compound	symmetry	system	method	result
Cd31ReSe8Te24	Cmm2	-	r2SCAN+rVV10	enthalpy of formation -0.5 eV/atom
HfTiC	P63/mmc	-	PBEsol	net magnetic moment μ 0.0 μ_B/atom
Au3InPt4 (112)	P4/mmm	-	r2SCAN	work function φ 5.2 eV
Ge4Ni12SiTe7 (0001)	R3m	slab: large	r2SCAN	Cl adsorption energy (r2SCAN) -1.30 eV; adsorption energy of OH calculated with the r²SCAN functional -1.17 eV; E_ads(Cl) − E_ads(OH) (r²SCAN) -0.13 eV
Al4AuCu5Ga2O12	P2/m	-	r2SCAN	Young's modulus (Y) 212 GPa
MgMoS4	P-42m	-	HSE06	calculated minimum direct band gap 1.77 eV
CsLiPt8Cd2In13	P4/nmm	-	r2SCAN+rVV10	shear modulus 27 GPa; Young's modulus (Y) 73 GPa
NaCuP2O6	C2/c	-	derived from HSE06, and from the study of self-trapping (r2SCAN, with the carrier's self-interaction removed), with any spin-orbit correction	calculated conduction band minimum relative to the small hole polaron level, with any spin-orbit correction to Eg 2.03 eV